DFT results

At the GGA-PBEsol level, the U-Pt-In compound U2Pt2In (P4/mbm, tetragonal) (remark: not the ground state) shows a density of states N(E) averaged over approximately EF ± 0.2 eV of 2.635 states/eV per atom, a spin polarisation of the electronic states near the Fermi level of 67.52 % and a maximum local spin moment of 1.536 Bohr magnetons.
At the r²SCAN level, C2HfN2Ti3 (R3m, rhombohedral) shows a density of states N(E) averaged over approximately EF ± 0.2 eV of 0.318 states/eV per atom.
According to LDA, Nb2VSe4 (C2/m) (remark: not the ground state) has a density of states N(E) averaged over approximately EF ± 0.2 eV of 0.440 states/eV per atom, a spin polarisation of the electronic states near the Fermi level of 42.62 % and a maximum local spin moment of 2.049 Bohr magnetons.
At the r²SCAN level, Ca2NiC2 (calcium nickel carbide) (P-3m1, trigonal) shows a density of states N(E) averaged over approximately EF ± 0.2 eV of 0.480 states/eV per atom, a GH of 23.72 GPa, a Hill-averaged Young's modulus of 64.73 GPa and a polycrystalline Poisson's ratio ν (Hill average) of 0.364.
According to HSE, the (100) surface plane of V-Pt compound VPt3 (P2_1/m, monoclinic) (film thickness 9.4 Å) has a density of states N(E) averaged over approximately EF ± 0.2 eV of 0.515 states/eV per atom.
According to GGA-PBEsol, the (110) surface plane of Eu-Hg compound EuHg (Pm-3m, cubic) (film thickness 8.1 Å) (remark: doubtful) has a density of states N(E) averaged over approximately EF ± 0.2 eV of 1.510 states/eV per atom.
At the HSE level, the (110) surface plane of YZn2Ge2 (yttrium zinc germanide) (Cmcm, orthorhombic) (film thickness 7.8 Å) shows a density of states N(E) averaged over approximately EF ± 0.2 eV of 0.320 states/eV per atom.
According to LDA, a (010)-oriented slab of Ti-Nb-Ga compound TiNb3Ga2 (with a thickness of about 13 Å, orientation given in the ordered crystal's own axes) has a density of states N(E) averaged over approximately EF ± 0.2 eV of 1.000 states/eV per atom.
According to HISS, the (100) surface plane of Ta-Co compound TaCo3 (I4/mmm, tetragonal) (film thickness 5.4 Å) (remark: doubtful: the cells may be in different spin or electronic states, so their differences needn't come from the stated change) has a density of states N(E) averaged over approximately EF ± 0.2 eV of 0.196 states/eV per atom, a spin polarisation of the electronic states near the Fermi level of 10.23 % and a maximum local spin moment of 1.981 Bohr magnetons.
At the HISS+SOC level, a (10-10)-oriented slab of Pd6Sn2Si (palladium tin silicide) (slab thickness of about 12 Å, indexed in the ordered cell, Pd atoms nearest the surface replaced with Ag) shows a density of states N(E) averaged over approximately EF ± 0.2 eV of 0.219 states/eV per atom.
At the HSE03 level, BaMnP (P4/nmm) shows a density of states N(E) averaged over approximately EF ± 0.2 eV of 0.475 states/eV per atom, a spin polarisation of the electronic states near the Fermi level of -29.11 % and a maximum local spin moment of 2.444 Bohr magnetons.
At the AM05 level, the (100) surface plane of Ru-Co-Ni compound RuCo2Ni2 (C2/m, monoclinic) (film thickness 10.8 Å) shows a density of states N(E) averaged over approximately EF ± 0.2 eV of 1.626 states/eV per atom, a spin polarisation of the electronic states near the Fermi level of -24.75 % and a maximum local spin moment of 1.538 Bohr magnetons.
According to r²SCAN, the (110) surface plane of Pt3S2Se2Te2 (C2/m, monoclinic) (film thickness 11.0 Å) has a density of states N(E) averaged over approximately EF ± 0.2 eV of 0.409 states/eV per atom.
According to GGA-PBEsol, a (001)-oriented slab of ReTe2 (rhenium ditelluride) (thickness ≈ 13 Å, Se substituted for the outermost Te) has a density of states N(E) averaged over approximately EF ± 0.2 eV of 0.706 states/eV per atom.
According to HSE, the (110) surface of RuCoGaGe (F-43m) (6.2 Å film) has a density of states N(E) averaged over approximately EF ± 0.2 eV of 0.424 states/eV per atom.
According to HSE, the (100) surface plane of TaWO4 (tantalum tungsten oxide) (Pmn2_1, orthorhombic) (film thickness 4.1 Å) has a density of states N(E) averaged over approximately EF ± 0.2 eV of 0.179 states/eV per atom.